Crystal & System & Functional & Remark & Result \\
\hline
NbBO$_4$(110) [I4$_1$/amd]/B$_6$O(10-11) [R-3m] interface & - & r2SCAN+rVV10 with HSE06 band edges & - & barrier height for holes going from NbBO$_4$ to B$_6$O -2.36 eV; barrier height for electrons going from B$_6$O to NbBO$_4$ -0.86 eV \\
ZrO$_2$(100) [Pca2$_1$] deposited on Ba$_2$ZrS$_4$(001) [I4/mmm] & - & r2SCAN+rVV10 & - & work of separation 0.93 J/m²; shortest film–substrate distance 2.69 Å; interfacial dipole shift 1.61 eV \\
substitutional B on the Si site at the Mo(110)/4H-SiC(0001) interface & 0.61×10¹⁴/cm² & r2SCAN & the reference site may not be converged; an idealized interface; this method failed its lab check on Si and Ge & segregation energy E$_{seg}$ referenced to 4H-SiC bulk (negative = favors interface) -0.97 eV \\
CuAlSe$_2$(101) [I-42d]/MnO$_2$(110) [P4$_2$/mnm] interface & - & r2SCAN+rVV10 with HSE06 band edges & - & barrier height for holes going from CuAlSe$_2$ to MnO$_2$ 0.68 eV; barrier height for electrons going from MnO$_2$ to CuAlSe$_2$ 1.22 eV \\
crystalline Hf$_3$Al/a-HfSiO$_4$ interface, interfacial oxygen 2 nm⁻² & - & r2SCAN with HSE06 band edges & a learned potential made the glass; doubtful & p-type barrier height 4.772 eV \\
Ti-ended Ti$_2$SC(0001) (211 MAX type)–Au(001) interface & - & r2SCAN+rVV10 & - & work of separation 4.30 J/m²; W$_{adh}$ (upper limit 2 × metal surface energy) 2.79 J/m²; Young's contact angle 0 deg; interface distance d$_{int}$ 2.17 Å \\
LaNi$_5$ on α-Ga$_2$O$_3$(0001) & - & r2SCAN & - & interface energy per unit area -1.70 J/m² \\
bilayer TiSe2 & - & r2SCAN+rVV10 & - & normal traction–separation stiffness 66.4 GPa/nm; shear stiffness 22.3 GPa/nm; vertical separation Δz from the lower layer's top atom to the upper layer's bottom atom 3.057 Å \\
AgInS$_2$(110) [I-42d]/ZnSnAs$_2$(110) [I-42d] interface & - & r2SCAN+rVV10 & not checked against measurements & barrier height for holes going from AgInS$_2$ to ZnSnAs$_2$ -0.70 eV; barrier height for electrons going from ZnSnAs$_2$ to AgInS$_2$ -0.18 eV \\
Ti$_3$Pd$_5$ on AlP(110) & - & r2SCAN with HSE06 band edges & this method failed its lab check & n-type barrier height 0.73 eV; p-type barrier height 1.53 eV \\
YIr$_2$ on AlGaN$_2$(0001) & - & r2SCAN with HSE06 band edges & this method failed its lab check & n-type barrier height 1.77 eV; p-type barrier height 2.42 eV \\
Sn(110) [I4$_1$/amd] on a BaCu$_2$Se$_2$(001) [Pnma] substrate & - & r2SCAN+rVV10 with HSE06 band edges & this method failed a lab check: a barrier's change between two metals on one substrate & n-type barrier height 1.14 eV; p-type barrier height 0.55 eV \\
R-3c IrF3(10-11) on Fm-3m SrSe(100) & - & r2SCAN+rVV10 with HSE06 band edges & - & barrier height for holes going from IrF$_3$ to SrSe -0.63 eV; barrier height for electrons going from SrSe to IrF$_3$ -0.34 eV \\
F interstitial at the Er$_3$Si$_5$(0001)/Si(111) interface & 1.3×10¹⁴/cm² & r2SCAN & an idealized interface; this method failed its lab check & E(interstitial in Si interior) − E(main interface site) 3.59 eV; interstitial site energy at the interface, referenced to the main interface site 0.00 eV; energy difference, bulk interstitial in Er$_3$Si$_5$ minus principal interface site 1.04 eV \\
Al on CdSe(000-1) & - & r2SCAN & - & interface energy per unit area 0.28 J/m² \\
In0.5625Al0.4375P/In0.125Al0.5Ga0.375As on AlAs0.6875P0.3125(001) & - & HSE06 with spin–orbit coupling & - & barrier height for electrons going from In$_{0.5625}$Al$_{0.4375}$P to In$_{0.125}$Al$_{0.5}$Ga$_{0.375}$As 0.115 eV; barrier height for holes going from In$_{0.5625}$Al$_{0.4375}$P to In$_{0.125}$Al$_{0.5}$Ga$_{0.375}$As -0.481 eV; calculated bandgap of In$_{0.5625}$Al$_{0.4375}$P 2.155 eV; calculated bandgap of In$_{0.125}$Al$_{0.5}$Ga$_{0.375}$As 1.789 eV \\